First-principles data

- gaseous LiH, name: lithium hydride: ωB97X-D3(BJ) Li–H interatomic distance 1.595 Å